Simulation summary

| compound | space group | system | theory | remark | result |
|---|---|---|---|---|---|
| PdCaTe | F-43m, #216 | - | rVV10 | - | V/N 25.4 Å³ per atom |
| CdRb₂F₄ | I4/mmm, #139 | - | HSE06 | - | min. optical phonon freq. at Γ (imag. as negative) 50.80 1/cm |
| AlSCl | P3m1 | - | LDA | - | min. optical phonon freq. at Γ (imag. as negative) 69.42 1/cm |
| MoTa₂ | Cmcm, #63 | - | rev-vdW-DF2 | - | calculated E_gap 0.00 eV |
| ordered Si₂.₅Ge₁.₅C | R3m, #160 | at 4 GPa | PBEsol | - | min. optical phonon freq. at Γ (imag. as negative) 54.80 1/cm |
| KRbLi2Cd2O4 | Cm | - | PBEsol | - | V/N 14.8 Å³ per atom |
| LuMg₂As₂ | P-3m1, #164 | - | LDA | - | ΔEf -0.82 eV atom⁻¹ |
| LaBa₂SbO₆ | Fm-3m, #225 | - | PBEsol | without LO-TO splitting | highest Γ-point phonon frequency 736 1/cm |
| InCuPt₂ | Cmmm, #65 | - | optB86b-vdW | - | ΔEf -0.29 eV atom⁻¹ |
| HgCd₃BeTe₅ | P1, #1 | - | r²SCAN | - | V/N 32.3 Å³ per atom |
| ordered Ba₂SiSe₀.₅S₃.₅ | P1, #1 | - | GAM | - | V/N 29.2 Å³ per atom |
| AuCsO₂ | C2/m, #12 | - | r2SCAN0 | - | calculated E_gap 3.73 eV |